YbMn2Ge2 (I4/mmm), (100) surface, 7.8 Å film by r2SCAN (remark: doubtful: it includes the strain energy of another functional's geometry) -> E_surf 1.56 J/m^2
Li2PtO3 (C2/m), (010)-oriented surface, d_slab = 9.0 Å by r2SCAN+rVV10 -> E_surf 3.29 J/m^2
Mg3YCu3 (P6_3/m), (0001)-oriented surface, d_slab = 6.5 Å by PET-MAD-S 1.6 (machine-learned potential) -> E_surf 1.13 J/m^2
Th2Pd2In (P4/mbm), (100)-oriented surface, d_slab = 15.6 Å by r2SCAN -> E_surf 1.56 J/m^2
W3RuIr2 (P4/mmm), (101)-oriented surface, d_slab = 10.7 Å by optB86b-vdW (remark: doubtful: it includes the strain energy of another functional's geometry) -> E_surf 3.59 J/m^2
Ru5Pt2 (Immm), (010) surface, 5.7 Å film by HSE06 (remark: doubtful: it includes the strain energy of another functional's geometry) -> E_surf 2.98 J/m^2
BaPtZn (P-6m2), (11-20)-oriented surface, d_slab = 17.5 Å by HISS (remark: doubtful: it includes the strain energy of another functional's geometry) -> E_surf 0.67 J/m^2
KAuCl2 (P6_3/mmc), (11-20)-oriented surface, d_slab = 7.4 Å by PBEsol -> E_surf 0.10 J/m^2
La3Cu2Sn2 (Immm), (100)-oriented surface, d_slab = 6.6 Å by PBEsol -> E_surf 1.16 J/m^2
Sc4SiPS2 (I-4m2), (100)-oriented surface, d_slab = 7.9 Å by MACE-MPA-0 (machine-learned potential) -> E_surf 0.74 J/m^2
Sc2TeS (P6_3/mmc), (11-20)-oriented surface, d_slab = 3.8 Å by HISS (remark: doubtful: it includes the strain energy of another functional's geometry) -> E_surf 0.63 J/m^2
Ag3Zn3In (P6_3/m), (0001)-oriented surface, d_slab = 9.3 Å by HSE12s (remark: doubtful: it includes the strain energy of another functional's geometry) -> E_surf 0.68 J/m^2